Simulation summary

At the r²SCAN with spin–orbit coupling level, positive charge carriers (holes) in tetragonal Bi₂PdO₄ (P4/ncc) (remark: The undoped crystal's own electrons and holes change the coefficient by 10 μV/K or more up to 10¹⁹ per cm³ at 300 K, up to 10²⁰ at 600 K and up to 10²⁰ at 900 K, and the second set's often at heavier doping and lower temperature too. Those values hang on the gap, and on giving electrons and holes the same relaxation time. r2SCAN usually makes a gap too narrow. HSE06 gives these bands a gap of 1.43 eV) shows a highest power factor over relaxation time (300 K) of 29 ×10¹⁰ W/(m K² s), a highest power factor over relaxation time (600 K) of 43 ×10¹⁰ W/(m K² s) and a highest power factor over relaxation time (900 K) of 48 ×10¹⁰ W/(m K² s). According to HSE06 with spin–orbit coupling, positive charge carriers (holes) in orthorhombic SnGeS₂ (Pmc2₁) has a highest power factor over relaxation time (300 K) of 9.0 ×10¹⁰ W/(m K² s), a highest power factor over relaxation time (600 K) of 29 ×10¹⁰ W/(m K² s) and a highest power factor over relaxation time (900 K) of 50 ×10¹⁰ W/(m K² s). At the r²SCAN with spin–orbit coupling level, positive charge carriers (holes) in cubic Cs₂NaErF₆ (Fm-3m) (remark: The holes are so heavy that they may hop rather than move in bands, which the calculation assumes) shows a highest power factor over relaxation time (300 K) of 15 ×10¹⁰ W/(m K² s), a highest power factor over relaxation time (600 K) of 17 ×10¹⁰ W/(m K² s) and a highest power factor over relaxation time (900 K) of 16 ×10¹⁰ W/(m K² s). At the r²SCAN with spin–orbit coupling level, positive charge carriers (holes) in costibite CoSbS (remark: The undoped crystal's own electrons and holes change the coefficient by 10 μV/K or more up to 10²⁰ per cm³ at 300 K, up to 10²⁰ at 600 K and up to 10²⁰ at 900 K, and the second set's often at heavier doping and lower temperature too. Those values, of which some even have their sign reversed, hang on the overlap, and on giving electrons and holes the same relaxation time. r2SCAN can close a real gap. HSE06 gives these bands a gap of 0.58 eV) shows a highest power factor over relaxation time (300 K) of 4.8 ×10¹⁰ W/(m K² s), a highest power factor over relaxation time (600 K) of 11 ×10¹⁰ W/(m K² s) and a highest power factor over relaxation time (900 K) of 17 ×10¹⁰ W/(m K² s). At the HSE06 with spin–orbit coupling level, electrons in LiGaSi (F-43m) shows a highest power factor over relaxation time (with a coefficient of at least 100 microvolt per K, 600 K) of 35 ×10¹⁰ W/(m K² s). According to HSE06 with spin–orbit coupling, positive charge carriers (holes) in monoclinic Cu₂ZnGeTe₃S (Cm) has a highest power factor over relaxation time (with a coefficient of at least 100 microvolt per K, 300 K) of 3.8 ×10¹⁰ W/(m K² s) and a highest power factor over relaxation time (with a coefficient of at least 100 microvolt per K, 600 K) of 28 ×10¹⁰ W/(m K² s). At the r²SCAN with spin–orbit coupling level, electrons in BaCu2F8 (C2) (remark: The undoped crystal's own electrons and holes change the coefficient by 10 μV/K or more up to 10¹⁹ per cm³ at 900 K, and the second set's often at heavier doping and lower temperature too. Those values hang on the gap, and on giving electrons and holes the same relaxation time. r2SCAN usually makes a gap too narrow. HSE06 gives these bands a gap of 3.42 eV; The electrons are so heavy that they may hop rather than move in bands, which the calculation assumes) shows a highest power factor over relaxation time (300 K) of 13 ×10¹⁰ W/(m K² s), a highest power factor over relaxation time (600 K) of 12 ×10¹⁰ W/(m K² s) and a highest power factor over relaxation time (900 K) of 9.8 ×10¹⁰ W/(m K² s). At the r²SCAN with spin–orbit coupling level, holes in AgC2O2 (P21/c) shows a highest power factor over relaxation time (300 K) of 12 ×10¹⁰ W/(m K² s), a highest power factor over relaxation time (600 K) of 18 ×10¹⁰ W/(m K² s) and a highest power factor over relaxation time (900 K) of 21 ×10¹⁰ W/(m K² s). According to r²SCAN with spin–orbit coupling, holes in PtSnSe (Pca21) (remark: The undoped crystal's own electrons and holes change the coefficient by 10 μV/K or more up to 10¹⁹ per cm³ at 600 K and up to 10²⁰ at 900 K, and the second set's often at heavier doping and lower temperature too. Those values, of which some even have their sign reversed, hang on the gap, and on giving electrons and holes the same relaxation time. r2SCAN usually makes a gap too narrow. HSE06 gives these bands a gap of 0.67 eV) has a highest power factor over relaxation time (300 K) of 26 ×10¹⁰ W/(m K² s), a highest power factor over relaxation time (600 K) of 58 ×10¹⁰ W/(m K² s) and a highest power factor over relaxation time (900 K) of 77 ×10¹⁰ W/(m K² s). According to HSE06 with spin–orbit coupling, positive charge carriers (holes) in monoclinic Cd₂OS (Cm) has a highest power factor over relaxation time (300 K) of 16 ×10¹⁰ W/(m K² s), a highest power factor over relaxation time (600 K) of 28 ×10¹⁰ W/(m K² s) and a highest power factor over relaxation time (900 K) of 37 ×10¹⁰ W/(m K² s). At the r²SCAN with spin–orbit coupling level, positive charge carriers (holes) in monoclinic La₂GaAlO₆ (C2/m) shows a highest power factor over relaxation time (300 K) of 46 ×10¹⁰ W/(m K² s), a highest power factor over relaxation time (600 K) of 69 ×10¹⁰ W/(m K² s) and a highest power factor over relaxation time (900 K) of 75 ×10¹⁰ W/(m K² s). According to r²SCAN with spin–orbit coupling, positive charge carriers (holes) in orthorhombic ZrSnTe₄ (Cmc2₁) (remark: The undoped crystal's own electrons and holes change the coefficient by 10 μV/K or more up to 10¹⁹ per cm³ at 600 K and up to 10²⁰ at 900 K, and the second set's often at heavier doping and lower temperature too. Those values hang on the gap, and on giving electrons and holes the same relaxation time. r2SCAN usually makes a gap too narrow. HSE06 gives these bands a gap of 0.50 eV) has a highest power factor over relaxation time (300 K) of 2.7 ×10¹⁰ W/(m K² s), a highest power factor over relaxation time (600 K) of 7.1 ×10¹⁰ W/(m K² s) and a highest power factor over relaxation time (900 K) of 13 ×10¹⁰ W/(m K² s).